* reaction Co(tmeda)Cl2* + SiCl3* → Co(tmeda)Cl* + SiCl4* on Si-terminated CoSi2(111), tmeda: tetramethylethylenediamine: rev-vdW-DF2 (remark: close to its periodic image, so may depend on the cell's size; further bonds break past the saddle) cobalt-chlorine distance in the activated complex (bond being broken) 3.65 angstrom, d_TS(Cl-Si), forming bond 2.84 angstrom, magnitude of the imaginary vibrational wavenumber at the saddle point, slab kept rigid 91 1/cm, net atomic Bader charges summed over the adsorbate in the transition state -1.12 e, ΔE_ZPE‡ for the forward reaction 0.05 eV
* reaction Al(C₂H₅)₂* + CoCl₂* → Al(C₂H₅)₂Cl* + CoCl* on the Al/Co-terminated CoAl(110) surface: rev-vdW-DF2 (remark: the saddle has no imaginary mode on a rigid slab; close to its periodic image, so may depend on the cell's size; the saddle is only one stage's, and another may be higher; the barrier may be too low, as DFT didn't follow the whole path; DFT didn't follow the whole path) cobalt-chlorine distance in the activated complex (bond being broken) 2.97 angstrom, d_TS(Al-Cl), forming bond 2.42 angstrom, net atomic Bader charges summed over the adsorbate in the transition state -0.84 e, ΔE_ZPE‡ for the forward reaction -0.02 eV
* the reaction Co(tmeda)Cl2* → Co(tmeda)Cl* + Cl* on Co/Si-terminated CoSi(100), tmeda: tetramethylethylenediamine: rev-vdW-DF2 cobalt-chlorine distance in the activated complex (bond being broken) 3.27 angstrom, magnitude of the imaginary vibrational wavenumber at the saddle point, slab kept rigid 54 1/cm, net atomic Bader charges summed over the adsorbate in the transition state -0.88 e, ΔE_ZPE‡ for the forward reaction -0.01 eV
* the reaction CoCl2* + BH2* → CoCl* + BH2Cl* on Co(0001): rev-vdW-DF2 (remark: the saddle is only one stage's, and another may be higher; DFT didn't follow the whole path) cobalt-chlorine distance in the activated complex (bond being broken) 3.00 angstrom, d_TS(Cl-B), forming bond 1.87 angstrom, magnitude of the imaginary vibrational wavenumber at the saddle point, slab kept rigid 34 1/cm, net atomic Bader charges summed over the adsorbate in the transition state -0.63 e, ΔE_ZPE‡ for the forward reaction 0.03 eV